We ran DFT-PBE on rosiaite-type PbSb2O6 and found that its theoretical lowest direct bandgap is 2.415 eV.